{"compound": "Co7Ni", "space_group": "Fm-3m", "system": "Ir substituting for Co (next to 12 Co), 14.3% Ir", "method": "PBEsol+DMFT", "maximum long-time d-shell magnetic moment in the paramagnetic phase [Bohr magnetons]": 0.800, "maximum instantaneous local moment of a d shell [Bohr magnetons]": 1.640}
{"compound": "Cu2HgGeS3Te", "space_group": "Cm", "method": "PET-MAD-S 1.6 (machine-learned potential)", "wavenumber of the lowest-lying optical phonon at the Brillouin zone centre (negative if imaginary) [1/cm]": 36.94}
{"compound": "strontium scandium bismuth oxide (Sr2ScBiO6)", "space_group": "P2_1/c", "system": "(010)-oriented surface, thickness t = 11.6 Å", "method": "DFT-HSE06", "surface energy γ [J m⁻²]": 1.19}
{"compound": "lead tin sulfide (Pb3Sn2S5)", "space_group": "C2/m", "method": "DFT-HSE06", "calculated minimum direct energy gap [eV]": 0.291}
{"compound": "Li9NS3", "space_group": "Pm-3m", "method": "DFT-HSE06", "calculated largest energy gap near the Fermi level [eV]": 3.511, "calculated HOMO-LUMO energy gap ΔEHL [eV]": 3.511}
{"compound": "ScNiSn intermetallic", "space_group": "Pnma", "system": "(100)-oriented surface, thickness t = 6.6 Å", "method": "DFT (LDA)", "remark": "doubtful: it includes the strain energy of another functional's geometry", "surface energy γ [J m⁻²]": 1.87}
{"compound": "calcium platinum aluminum silicide (CaPt2AlSi)", "space_group": "P4/nmm", "system": "neutral C at an interstitial site, 30-atom host supercell, chemical potentials taken from the elemental phases", "method": "r2SCAN+SOC", "remark": "doubtful: it includes the strain energy of another functional's geometry", "formation energy E_f [eV]": 1.95}
{"compound": "HCrO2", "space_group": "Cc", "system": "neutral Cr vacancy defect, 32-atom host supercell, chemical potentials taken from the elemental phases", "method": "r2SCAN+rVV10", "formation energy E_f [eV]": 6.46}
{"compound": "Ru2CoAl3 intermetallic", "space_group": "P4/mmm", "system": "(101)-oriented surface, thickness t = 5.6 Å", "method": "mTASK", "remark": "doubtful: the cells may be in different spin or electronic states, so their differences needn't come from the stated change", "density of states N(E) averaged over approximately EF ± 0.2 eV [states/eV per atom]": 0.852}
{"compound": "Ni5Cu3In4 intermetallic", "space_group": "P3m1", "system": "Pb-for-In substitution (next to 3 Cu, 3 In and 8 Ni), sublattice concentration 1/12", "method": "DFT-r2SCAN", "lattice constant a [Å]": 4.266, "lattice constant c [Å]": 10.64, "⟨d⟩ from the doped site to its 14 NNs [Å]": 2.857, "relative change in mean atomic volume [%]": 0.802}
{"compound": "Sr3In3SnGe2H3", "space_group": "R3", "method": "AM05", "mean atomic volume [Å^3/atom]": 22.2}
{"compound": "VCr2", "space_group": "I4/mmm", "system": "(001) surface, 17.2 Å film", "method": "PBEsol+DMFT", "calculated bandgap energy [eV]": 0.00}
{"compound": "zirconium niobium carbide (ZrNb3C3)", "space_group": "R3m", "system": "Hf-for-Zr substitution, sublattice concentration 1/4", "method": "DFT-r2SCAN", "density of states N(E) averaged over approximately EF ± 0.4 eV [states/eV per atom]": 0.520}
{"compound": "InGaPSb", "space_group": "P3m1", "method": "rSCAN", "density of states N(E) averaged over approximately EF ± 0.4 eV [states/eV per atom]": 0.135}
{"compound": "LuScS2Br2", "space_group": "Pmm2", "method": "optB88-vdW", "direction-averaged hole mass mh (harmonic mean) [m_e]": 0.565}
{"compound": "scandium indium gallium nitride (ScIn3GaN5)", "space_group": "R3m", "system": "(11-20)-oriented surface, thickness t = 5.2 Å", "method": "AM05", "VBM depth below vacuum [eV]": 4.38}